crystal	space group	case	method	remark	result
Ag2Mg4Ga2Se3S5	P1	-	PET-MAD-S 1.6 (machine-learned potential)	-	bulk modulus 56 GPa
Tl2WCl6	Fm-3m	neutral W vacancy, 36-atom cell, from the pure elements	PET-OMat-S (machine-learned potential)	-	energy of formation 1.22 eV
CSi7	P3m1, no. 156	(11-20) slab, 7.3 Å film	DFT-PBEsol	-	ionization potential (IP) 4.95 eV
Li15Si4	I-43d	neutral Li vacancy (13-fold site), 38-atom cell	DFT-PBEsol	doubtful	density of states within about 0.4 eV of the Fermi energy 0.297 states/eV per atom
HfZr2S6	P-3m1	(11-20) surface, 9.4 Å film	DFT-HSE06	-	ionization potential (IP) 5.65 eV
α-potassium tetrahydroborate	F-43m, no. 216	(110) slab, 7.1 Å film	PET-MAD-S 1.6 (machine-learned potential)	-	γ_surf 0.30 J/m²
Ga2Al2SbAs3	Fmm2	-	PET-MAD-S 1.6 (machine-learned potential)	-	E_form -0.44 eV/atom
Co2GeSi	P2_1, no. 4	(001) slab, 4.5 Å film	DFT (LDA)	-	γ_surf 2.30 J/m²